Calculated properties

## monoclinic HfPd2Au2 (#12)
r2SCAN results
mean Bader basin volume (Hf): 12.5 Å³
mean Bader basin volume (Pd): 16.7 Å³
mean Bader basin volume (Au): 18.9 Å³

## tetragonal Ba2Pt4SnBi3 (#115)
r2SCAN+rVV10 results
mean Bader basin volume (Ba): 26.2 Å³
mean Bader basin volume (Pt): 26.4 Å³
mean Bader basin volume (Sn): 22.5 Å³
mean Bader basin volume (Bi): 24.8 Å³

## Fr4OBr2 (I4/mmm)
r2SCAN+rVV10 results
mean Bader basin volume (Fr): 43.4 Å³
mean Bader basin volume (O): 18.1 Å³
mean Bader basin volume (Br): 49.4 Å³

## tetragonal Sr2Pd4Zn3Al (#115)
r2SCAN results
mean Bader basin volume (Sr): 18.5 Å³
mean Bader basin volume (Pd): 25.0 Å³
mean Bader basin volume (Zn): 16.1 Å³
mean Bader basin volume (Al): 11.1 Å³

## orthorhombic BaGdAuSe3 (#63)
r2SCAN+rVV10 results
mean Bader basin volume (Ba): 26.5 Å³
mean Bader basin volume (Gd): 17.1 Å³
mean Bader basin volume (Au): 23.6 Å³
mean Bader basin volume (Se): 31.0 Å³

## orthorhombic Fr2SnBi2 (#72)
r2SCAN+rVV10 results
mean Bader basin volume (Fr): 50.9 Å³
mean Bader basin volume (Sn): 29.3 Å³
mean Bader basin volume (Bi): 58.9 Å³

## hexagonal Y2Pd6Sb3 (#189)
r2SCAN results
mean Bader basin volume (Y): 16.7 Å³
mean Bader basin volume (Pd): 20.4 Å³
mean Bader basin volume (Sb): 23.4 Å³

## orthorhombic C7H7IO (#29)
r2SCAN+rVV10 results
mean Bader basin volume (C): 10.5 Å³
mean Bader basin volume (H): 6.5 Å³
mean Bader basin volume (O): 13.6 Å³
mean Bader basin volume (I): 48.2 Å³

## LaAg2ZnF8 (P-1)
r2SCAN results
mean Bader basin volume (Ag): 17.1 Å³
mean Bader basin volume (La): 18.3 Å³
mean Bader basin volume (Zn): 9.2 Å³
mean Bader basin volume (F): 13.5 Å³

## La2PtGa (P21/m)
r2SCAN results
mean Bader basin volume (La): 24.3 Å³
mean Bader basin volume (Pt): 31.1 Å³
mean Bader basin volume (Ga): 27.6 Å³

## alpha-eucryptite (LiAlSiO4)
r2SCAN results
mean Bader basin volume (Li): 3.1 Å³
mean Bader basin volume (Al): 3.5 Å³
mean Bader basin volume (Si): 2.8 Å³
mean Bader basin volume (O): 17.0 Å³

## orthorhombic Ba2Pt3Si5 (#72)
r2SCAN results
mean Bader basin volume (Ba): 22.6 Å³
mean Bader basin volume (Pt): 24.1 Å³
mean Bader basin volume (Si): 15.6 Å³

## CoPt5Zn4 (P4/mmm)
r2SCAN results
mean Bader basin volume (Co): 10.0 Å³
mean Bader basin volume (Pt): 17.9 Å³
mean Bader basin volume (Zn): 10.1 Å³

## LiTl2CuTe2 (Ibam)
r2SCAN+rVV10 results
mean Bader basin volume (Li): 3.9 Å³
mean Bader basin volume (Tl): 32.3 Å³
mean Bader basin volume (Cu): 15.2 Å³
mean Bader basin volume (Te): 39.1 Å³

## Mg7Zn2Ga2 (C2/m)
r2SCAN results
mean Bader basin volume (Mg): 9.3 Å³
mean Bader basin volume (Zn): 40.8 Å³
mean Bader basin volume (Ga): 33.9 Å³

## cubic MgAu7 (#225)
r2SCAN results
mean Bader basin volume (Mg): 5.8 Å³
mean Bader basin volume (Au): 19.1 Å³

## rhombohedral ordered PbZr0.5Ti0.5O3 (#160)
r2SCAN results
mean Bader basin volume (Pb): 20.3 Å³
mean Bader basin volume (Zr): 10.0 Å³
mean Bader basin volume (Ti): 7.0 Å³
mean Bader basin volume (O): 13.0 Å³

## monoclinic C12H9FN2O (#9)
r2SCAN+rVV10 results
mean Bader basin volume (C): 10.1 Å³
mean Bader basin volume (H): 5.8 Å³
mean Bader basin volume (O): 17.9 Å³
mean Bader basin volume (N): 14.3 Å³
mean Bader basin volume (F): 16.1 Å³

## monoclinic C19H13BF2N2O2 (#9)
r2SCAN+rVV10 results
mean Bader basin volume (C): 10.2 Å³
mean Bader basin volume (H): 6.6 Å³
mean Bader basin volume (B): 1.1 Å³
mean Bader basin volume (O): 14.7 Å³
mean Bader basin volume (N): 11.2 Å³
mean Bader basin volume (F): 16.4 Å³

## tetragonal PaOTe (#129)
r2SCAN+rVV10 results
mean Bader basin volume (Pa): 18.9 Å³
mean Bader basin volume (O): 11.2 Å³
mean Bader basin volume (Te): 35.2 Å³

## orthorhombic CaIr6In6 (#71)
r2SCAN results
mean Bader basin volume (Ca): 13.5 Å³
mean Bader basin volume (Ir): 20.6 Å³
mean Bader basin volume (In): 17.3 Å³

## WCrAl2 (P4mm)
r2SCAN results
mean Bader basin volume (W): 22.0 Å³
mean Bader basin volume (Cr): 13.2 Å³
mean Bader basin volume (Al): 10.6 Å³

## monoclinic FeTaSe3 (#11)
r2SCAN+rVV10 results
mean Bader basin volume (Fe): 12.2 Å³
mean Bader basin volume (Ta): 13.4 Å³
mean Bader basin volume (Se): 27.9 Å³

## Ca2FePtO6 (P21/c)
r2SCAN+U results
mean Bader basin volume (Ca): 11.2 Å³
mean Bader basin volume (Fe): 7.3 Å³
mean Bader basin volume (Pt): 11.7 Å³
mean Bader basin volume (O): 12.1 Å³